Calculated properties

HSE06 run on RaCrS2 [No. 129], (100) surface, 9.2-Å-thick slab finished: total magnetic moment per atom = 1.00 μ_B/atom
HSE06 run on BaMoO4 [No. 11], (001) surface, 14.9-Å-thick slab finished: conduction band minimum below the vacuum level = 1.00 eV
HISS run on YNi2Zn4 [No. 139], (100) surface, 9.5-Å-thick slab finished: work function Φ = 4.00 eV
r²SCAN run on In2Al2P3As [No. 35], neutral As monovacancy (VAs), supercell of 32 atoms finished: average outward displacement of the defect's nearest neighbors = -0.231 Å, maximum atomic displacement in the host lattice = 0.515 Å
GW (G0W0@r²SCAN) run on In7Te10 [No. 155], substitutional Pb on the Te site (PbTe) (site 4 of 5), 1 out of 20 finished: calculated largest energy gap near the Fermi level = 1.593 eV, calculated electronic gap between occupied and empty levels = 1.593 eV
PET-MAD-S 1.6 (machine-learned potential) run on Sc4AsTe3 [No. 139] finished: elastic modulus C44 = 20.77 GPa, Poisson's ratio (Voigt–Reuss–Hill average) = 0.282, longitudinal sound speed in the polycrystalline material = 4.472 km s⁻¹, polycrystalline shear wave velocity = 2.464 km s⁻¹, θ_D from elastic constants = 281.9 K
vdW-DF3-opt2 run on Zr2Si [I4/mcm], Mg substituting for Zr, 1 in 16 finished: DOS within ~0.4 eV of E_F = 0.683 states/eV per atom
HSE06 run on LiLa2SbO6 [No. 14], (010) surface, 11.5-Å-thick slab finished: calculated direct band gap = 4.103 eV
mBEEF run on MgHN [Ama2], (110) surface, 5.3 Å film finished: E_vac − E_VBM = 4.78 eV
r²SCAN+SOC run on HfPdIn [No. 189] finished: DOS within ~0.2 eV of E_F = 0.423 states/eV per atom
HSE06 run on Y2CuAs2 [No. 194], (11-20) surface, 6.1-Å-thick slab (remark: doubtful: it includes the strain energy of another functional's geometry) finished: surface energy γ = 1.33 J/m²
r²SCAN+rVV10 run on CaSnO3 [R-3], Nb substituting for Sn, 1 in 8 finished: net magnetic moment of the simulation cell (spin only) = 1 Bohr magnetons, maximum local spin moment = 0.478 Bohr magnetons
HSE06 run on ScHfRuCo [P4mm], (110) surface, 8.9 Å film (remark: doubtful: it includes the strain energy of another functional's geometry) finished: surface energy γ = 2.31 J/m²
PBEsol run on CuSn2S4 [No. 141] finished: DOS within ~0.4 eV of E_F = 0.372 states/eV per atom
HSE06 run on SrPd2Si2, (100) film, about 8 Å thick, with Pt for the outermost Pd finished: work function Φ = 3.89 eV
HSE06 run on NaCoF3 [No. 63], (110) surface, 5.7-Å-thick slab (remark: doubtful: two programs disagree under PBEsol) finished: calculated band gap = 4.39 eV